Relaxed structures from a DFT study of Be on Al's site next to Be on Al's site in AlAs (F-43m)

They can include metastable forms and reference structures, such as a clean host or a free molecule. Learned potentials proposed many of the starting structures, and made any amorphous part.

A periodic cell (Al126As128Be2), relaxed in HSEsol:
256
Lattice="-11.2974 11.2974 11.2974 11.2974 -11.2974 11.2974 11.2974 11.2974 -11.2974" pbc="T T T"
Al 8.513 11.334 -8.507
As 9.878 9.879 -7.08
As 7.084 12.719 -7.075
Al 8.472 8.468 -5.655
Al 14.105 8.479 -5.668
Al 5.668 11.303 -5.665
Al 11.288 11.289 -5.664
Al 5.64 5.647 -5.642
As 7.06 4.238 -4.231
As 12.71 4.234 -4.235
As 9.888 7.062 -4.24
As 7.068 9.886 -4.243
As 4.248 12.705 -4.248
As 4.239 18.347 -4.24
Al 2.877 16.856 -2.864
Al 5.643 2.836 -2.817
Al 11.297 2.825 -2.816
Al 16.973 2.815 -2.799
Al 14.126 5.65 -2.83
Al 8.475 5.652 -2.822
Al 5.652 8.476 -2.828
Al 11.304 8.472 -2.827
Al 2.833 11.295 -2.834
Al 8.49 11.291 -2.831
Al 5.676 14.096 -2.831
As 1.374 1.437 -1.367
As 7.051 1.416 -1.404
As 12.714 1.419 -1.404
As 9.882 4.238 -1.407
As 15.541 4.241 -1.414
As 4.244 4.27 -1.416
As 1.412 7.08 -1.414
As 7.07 7.073 -1.411
As 12.712 7.058 -1.413
As 4.244 9.889 -1.414
As 9.901 9.888 -1.412
As 7.082 12.695 -1.411
As 4.269 15.488 -1.409
As 1.482 18.211 -1.426
Al 2.822 19.698 -0.063
Al 11.299 0.012 0.01
Al 8.466 2.831 0.009
Al 14.134 2.828 0.005
Al 2.801 2.873 -0.034
Al 11.298 5.648 0.004
Al 5.654 5.669 0.005
Al 2.831 8.482 0.003
Al 8.485 8.479 0.004
Al 5.662 11.29 0.002
Al 2.837 14.093 0.001
Al 0.011 16.88 0.012
Al 5.65 16.937 -0.005
As 1.128 21.045 1.129
As 7.052 -1.406 1.411
As 18.383 -1.393 1.413
As -1.368 1.437 1.375
As 4.193 1.419 1.366
As 9.885 1.429 1.424
As 15.567 1.408 1.391
As 7.049 4.242 1.424
As 12.714 4.24 1.417
As 1.415 4.273 1.416
As -1.415 7.08 1.413
As 4.251 7.081 1.425
As 9.884 7.057 1.419
As 1.414 9.89 1.415
As 7.075 9.887 1.42
As 12.703 9.885 1.417
As 4.251 12.696 1.421
As 1.426 15.491 1.427
As 4.226 18.348 1.41
As -1.427 18.211 1.482
Al 2.679 0.037 2.68
Al 11.299 -2.821 2.821
Al 16.965 -2.818 2.817
Al 8.467 0.009 2.821
Al 14.142 0 2.802
Al 5.618 2.82 2.816
Al 11.298 2.844 2.841
Al 16.96 2.83 2.812
Al -0.035 2.873 2.801
Al 2.828 5.674 2.829
Al 8.467 5.658 2.846
Al 14.12 5.654 2.833
Al 0.002 8.482 2.832
Al 5.67 8.482 2.847
Al 11.294 8.473 2.832
Al -2.835 11.295 2.834
Al 2.836 11.29 2.837
Al 8.478 11.307 2.834
Al 0 14.093 2.838
Al 5.658 14.115 2.833
Al 2.824 16.927 2.825
Al -0.063 19.698 2.823
Al -2.865 16.856 2.878
As 4.121 -1.396 4.122
As 7.042 -4.227 4.228
As 12.713 -4.23 4.232
As 9.879 -1.408 4.227
As 15.548 -1.407 4.226
As 1.365 1.419 4.194
As 7.043 1.42 4.226
As 12.717 1.403 4.216
As 15.54 4.234 4.23
As -1.417 4.27 4.245
As 4.236 4.251 4.237
As -1.415 9.889 4.245
As 9.89 9.891 4.243
As -4.249 12.705 4.249
As 4.24 15.528 4.241
As -4.241 18.347 4.24
As 1.41 18.348 4.227
As 9.888 4.264 4.267
As 1.424 7.081 4.252
As 7.087 7.088 4.279
As 12.707 7.067 4.251
As 4.257 9.891 4.258
As 1.42 12.695 4.251
As 7.072 12.716 4.252
As -1.41 15.488 4.27
Al 11.297 -5.639 5.648
Al 8.46 -2.817 5.637
Al 14.128 -2.816 5.639
Al 5.582 0.005 5.583
Al 11.299 0 5.635
Al -2.817 2.836 5.644
Al 2.815 2.82 5.619
Al 14.128 2.809 5.628
Al -5.643 5.647 5.641
Al 5.649 -5.65 5.65
Al 8.463 2.833 5.651
Al 0.004 5.669 5.655
Al 5.657 5.661 5.658
Al 11.294 5.691 5.697
Al -2.829 8.476 5.653
Al 2.846 8.481 5.671
Al 8.487 8.53 5.705
Al -5.666 11.303 5.669
Al 0.001 11.29 5.663
Al 5.678 11.293 5.679
Al 11.252 11.308 5.693
Al -2.832 14.096 5.677
Al 2.832 14.115 5.658
Al -0.006 16.937 5.651
As 4.227 -4.227 7.043
As 7.011 -1.402 7.012
As 4.225 1.42 7.044
As 9.875 1.404 7.047
As 1.423 4.242 7.05
As 12.705 4.207 7.039
As 7.062 -7.058 7.063
As 12.69 -7.059 7.068
As 9.877 -4.221 7.052
As 15.529 -4.23 7.059
As 1.41 -1.406 7.053
As 12.712 -1.408 7.051
As -1.404 1.416 7.052
As -4.232 4.238 7.061
As 7.074 4.259 7.075
As -1.412 7.073 7.071
As 4.279 7.088 7.088
As -4.244 9.886 7.069
As 1.419 9.887 7.076
As 7.146 9.976 7.147
As -7.076 12.719 7.084
As -1.412 12.695 7.083
As 4.251 12.716 7.073
As 9.828 12.66 7.147
As 9.917 7.143 7.153
Be 8.176 11.636 8.176
Al 8.442 -0.004 8.443
Al 11.271 -8.475 8.486
Al 8.467 -5.634 8.468
Al 14.109 -5.639 8.468
Al 5.636 -2.817 8.461
Al 11.293 -2.815 8.465
Al 2.82 0.009 8.468
Al 0.008 2.831 8.467
Al 5.65 2.833 8.464
Al 11.295 2.806 8.465
Al -2.823 5.652 8.475
Al 2.845 5.658 8.468
Al 8.495 5.673 8.496
Al -5.656 8.468 8.473
Al 0.003 8.479 8.486
Al 5.704 8.53 8.488
Al -8.508 11.334 8.514
Al -2.832 11.291 8.491
Al 2.833 11.307 8.479
Al 11.437 8.471 8.594
As 7.146 12.66 9.829
As 9.882 -7.03 9.883
As 7.051 -4.221 9.878
As 4.226 -1.409 9.88
As 9.866 -1.405 9.867
As 1.423 1.429 9.886
As 7.046 1.404 9.876
As 12.711 1.401 9.88
As -1.408 4.238 9.883
As 9.882 4.212 9.883
As 4.266 4.264 9.889
As -4.24 7.062 9.889
As 1.418 7.057 9.885
As 7.152 7.143 9.918
As -7.081 9.879 9.879
As -1.413 9.888 9.902
As 4.242 9.891 9.891
As 10.53 9.797 10.531
Be 11.248 -10.884 11.249
Al 8.485 -8.475 11.272
Al 5.647 -5.639 11.298
Al 11.295 -5.626 11.296
Al 2.82 -2.821 11.299
Al 8.464 -2.815 11.294
Al 0.009 0.012 11.3
Al 5.634 0 11.3
Al 11.29 -0.006 11.291
Al -2.817 2.825 11.298
Al 2.84 2.844 11.299
Al 8.464 2.806 11.296
Al 0.003 5.648 11.299
Al 5.696 5.691 11.294
Al -2.828 8.472 11.305
Al 2.831 8.473 11.295
Al -5.664 11.289 11.288
Al 5.692 11.308 11.252
Al 8.593 8.471 11.438
As 7.067 -7.059 12.69
As 4.231 -4.23 12.714
As 7.051 -1.408 12.712
As -1.405 1.419 12.715
As 4.216 1.403 12.718
As 9.879 1.401 12.712
As -4.236 4.234 12.711
As 1.416 4.24 12.715
As 7.038 4.207 12.706
As -1.413 7.058 12.713
As 4.25 7.067 12.708
As 1.416 9.885 12.704
Al 8.467 -5.639 14.11
Al 5.638 -2.816 14.129
Al 2.801 0 14.143
Al 0.004 2.828 14.135
Al 5.627 2.809 14.128
Al -2.831 5.65 14.127
Al 2.832 5.654 14.121
Al -5.669 8.479 14.105
As 7.059 -4.23 15.53
As 4.225 -1.407 15.549
As -1.415 4.241 15.542
As 4.229 4.234 15.541
As 1.39 1.407 15.567
Al 2.816 -2.818 16.966
Al -2.8 2.815 16.974
Al 2.812 2.83 16.96
As 1.412 -1.393 18.384

A periodic cell (Al126As128Be2, charge -2), relaxed in HSEsol:
256
Lattice="-11.2974 11.2974 11.2974 11.2974 -11.2974 11.2974 11.2974 11.2974 -11.2974" pbc="T T T"
As 12.711 7.062 -7.06
As 9.884 9.885 -7.061
Al 5.649 5.649 -5.646
Al 11.298 5.647 -5.644
Al 8.469 8.475 -5.644
Al 8.465 14.122 -5.648
As 7.062 4.237 -4.232
As 12.709 4.234 -4.231
As 18.353 4.235 -4.23
As 9.883 7.06 -4.233
As 15.532 7.06 -4.232
As 7.052 9.892 -4.239
As 12.709 9.88 -4.23
As 9.883 12.709 -4.236
As 7.053 15.536 -4.239
Al 5.659 2.818 -2.812
Al 11.296 2.825 -2.804
Al 16.933 2.827 -2.81
Al 2.83 5.648 -2.82
Al 8.481 5.64 -2.809
Al 14.119 5.649 -2.81
Al 5.651 8.472 -2.819
Al 11.302 8.46 -2.808
Al 8.471 11.294 -2.821
Al 5.627 14.119 -2.837
As 7.079 1.421 -1.392
As 12.708 1.416 -1.395
As 4.245 4.238 -1.405
As 9.887 4.236 -1.394
As 15.515 4.228 -1.392
As 12.701 7.043 -1.391
As 7.063 7.06 -1.408
As 4.233 9.89 -1.416
As 9.883 9.881 -1.408
As 7.052 12.712 -1.419
As 4.218 15.542 -1.431
Al 5.656 -0.001 -0.001
Al 16.933 0.009 0.01
Al 2.829 2.82 0.001
Al 19.763 2.825 0.002
Al 5.672 5.637 0.02
Al 0.001 5.651 -0.002
Al 16.924 5.651 0.013
Al 2.83 8.473 0
Al 8.488 8.455 0.019
Al 14.119 8.462 0.011
Al 5.651 11.293 0.001
Al 11.302 11.282 0.013
Al 2.822 14.121 -0.014
Al 8.469 14.118 -0.002
Al 5.636 16.944 -0.014
Al 2.817 19.762 -0.014
Al 11.267 0.058 0.059
Al 8.519 2.801 0.057
Al 14.068 2.858 0.057
Al 11.321 5.604 0.062
As 7.079 -1.392 1.421
As 12.708 -1.395 1.416
As 4.244 1.415 1.415
As 15.519 1.415 1.415
As 21.183 1.406 1.406
As 1.413 4.237 1.411
As 7.091 4.244 1.432
As 18.35 4.235 1.415
As 9.887 7.047 1.426
As 15.5 7.037 1.437
As -1.414 7.061 1.412
As 4.242 7.06 1.413
As 1.411 9.89 1.406
As 7.063 9.881 1.413
As 12.701 9.864 1.43
As 4.235 12.71 1.409
As 9.883 12.706 1.413
As 1.412 15.536 1.407
As 7.055 15.536 1.407
As 9.981 1.521 1.521
As 12.615 4.147 1.517
Al 5.659 -2.812 2.818
Al 11.296 -2.805 2.826
Al 16.933 -2.81 2.827
Al 2.829 0 2.82
Al 19.763 0.002 2.825
Al 8.519 0.056 2.801
Al -0.001 2.821 2.822
Al 5.675 2.826 2.826
Al 16.919 2.831 2.832
Al 2.832 5.646 2.827
Al 14.03 5.628 2.846
Al 0.001 8.476 2.822
Al 5.672 8.453 2.836
Al 2.83 11.293 2.825
Al 8.481 11.282 2.834
Al 0.001 14.123 2.821
Al 5.649 14.119 2.824
Al 2.826 16.948 2.819
Al -0.002 19.769 2.821
Al 14.068 0.057 2.859
Be 11.274 2.868 2.868
Al 8.569 5.576 2.897
Al 11.321 8.412 2.869
As 12.615 1.516 4.148
As 7.062 -4.233 4.237
As 12.709 -4.231 4.235
As 18.353 -4.231 4.235
As 4.245 -1.405 4.239
As 9.887 -1.395 4.236
As 15.515 -1.393 4.229
As 1.413 1.411 4.237
As 7.091 1.432 4.244
As 18.35 1.415 4.235
As -1.414 4.236 4.237
As 4.246 4.236 4.237
As 10.076 4.236 4.237
As 15.509 4.236 4.237
As 7.092 7.041 4.23
As 1.413 7.062 4.236
As -1.414 9.885 4.237
As 4.245 9.878 4.235
As 9.887 9.867 4.237
As 1.413 12.708 4.237
As 7.062 12.706 4.237
As -1.415 15.534 4.237
As 4.236 15.534 4.237
As 12.615 6.957 4.326
Al 5.649 -5.646 5.65
Al 11.298 -5.645 5.648
Al 2.83 -2.821 5.649
Al 8.481 -2.809 5.64
Al 14.119 -2.811 5.649
Al 5.672 0.02 5.638
Al 11.321 0.061 5.604
Al 2.832 2.827 5.646
Al 14.03 2.845 5.628
Al 8.569 2.897 5.576
Al 5.675 5.647 5.648
Be 11.274 5.605 5.605
Al 16.919 5.642 5.642
Al 14.068 8.416 5.615
Al -2.832 8.471 5.649
Al 11.296 11.278 5.648
Al 0.001 -0.003 5.652
Al 16.924 0.013 5.651
Al -0.001 5.652 5.652
Al 8.518 8.417 5.673
Al 2.829 8.473 5.653
Al -0.002 11.299 5.653
Al 5.659 11.285 5.655
Al -2.826 14.118 5.652
Al 2.826 14.12 5.654
Al 8.471 14.119 5.653
As 12.701 -1.391 7.043
As 9.887 1.426 7.047
As 15.5 1.436 7.037
As 7.092 4.229 7.041
As 12.615 4.326 6.957
As 9.981 6.952 6.953
As 12.711 -7.061 7.062
As 9.883 -4.233 7.061
As 15.532 -4.233 7.06
As 7.063 -1.408 7.061
As 4.242 1.413 7.06
As 1.413 4.236 7.062
As -1.412 7.067 7.068
As 4.244 7.058 7.058
As 15.519 7.058 7.058
As -4.239 9.885 7.065
As 1.414 9.887 7.065
As 7.079 9.865 7.052
As 12.708 9.868 7.058
As -7.058 12.707 7.067
As -1.412 12.71 7.067
As 4.24 12.703 7.064
As 9.885 12.704 7.06
Al 11.321 2.869 8.412
Al 14.068 5.614 8.416
Al 8.518 5.672 8.417
Al 11.267 8.415 8.415
Al 8.469 -5.645 8.475
Al 5.651 -2.82 8.472
Al 11.302 -2.809 8.461
Al 2.83 0 8.473
Al 8.488 0.018 8.455
Al 14.119 0.011 8.462
Al 0.001 2.822 8.476
Al 5.672 2.836 8.453
Al -2.832 5.648 8.471
Al 2.829 5.653 8.473
Al -5.662 8.463 8.464
Al -0.005 8.488 8.488
Al 5.657 8.474 8.474
Al -2.827 11.298 8.484
Al 2.817 11.306 8.488
Al 8.471 11.286 8.473
As 9.884 -7.061 9.886
As 7.052 -4.239 9.892
As 12.709 -4.231 9.88
As 4.233 -1.417 9.89
As 9.883 -1.408 9.881
As 1.412 1.406 9.891
As 7.063 1.412 9.881
As 12.701 1.43 9.864
As -1.414 4.237 9.886
As 4.245 4.235 9.878
As 9.887 4.237 9.868
As -4.238 7.065 9.885
As 1.414 7.064 9.887
As 7.079 7.052 9.865
As 12.708 7.057 9.869
As -7.06 9.885 9.886
As -1.404 9.907 9.908
As 4.238 9.885 9.885
As 9.893 9.863 9.863
As -9.884 12.706 9.884
As 7.059 12.705 9.886
Al 8.471 -2.821 11.294
Al 5.651 0.001 11.293
Al 11.302 0.013 11.282
Al 2.83 2.825 11.294
Al 8.481 2.833 11.282
Al 11.296 5.648 11.278
Al -0.002 5.653 11.299
Al 5.659 5.655 11.285
Al -2.827 8.484 11.298
Al 2.817 8.488 11.306
Al 8.471 8.473 11.287
Al 11.293 11.283 11.283
As 7.052 -1.419 12.712
As 4.235 1.408 12.711
As 9.883 1.413 12.706
As 1.413 4.236 12.709
As 7.062 4.236 12.706
As -7.058 7.067 12.708
As -1.412 7.066 12.711
As 4.24 7.063 12.704
As 9.885 7.06 12.704
As -9.884 9.883 12.706
As 7.059 9.885 12.706
Al 8.465 -5.649 14.122
Al 5.627 -2.837 14.12
Al 2.822 -0.014 14.122
Al 8.469 -0.002 14.118
Al 0.001 2.82 14.123
Al 5.649 2.824 14.119
Al -2.826 5.652 14.118
Al 2.826 5.654 14.121
Al 8.471 5.653 14.119
As 7.053 -4.239 15.536
As 4.218 -1.432 15.542
As 1.412 1.407 15.536
As 7.055 1.406 15.536
As -1.415 4.236 15.534
As 4.236 4.236 15.534
Al 5.636 -0.014 16.944
Al 2.826 2.819 16.948
Al 2.817 -0.015 19.762
Al -0.002 2.82 19.77
